Formula & System & Functional & Mean Bader charge of Ge [e] & Mean Bader charge of Hf [e] & Mean Bader charge of Zr [e] & Mean Bader charge of O [e] \\
\hline
Ge-alloyed polar Pca2₁ Hf$_{0.5}$Zr$_{0.5}$O$_{2}$ with Ge on 6.25% of cation sites & in-plane lattice fixed to the polar phase's (001) plane at -2% biaxial strain, most stable orientation of this phase, one Hf$_{15}$Zr$_{15}$Ge$_{2}$O$_{64}$ special quasirandom structure & r²SCAN+rVV10 & 2.51 & 2.73 & 2.69 & -1.35 \\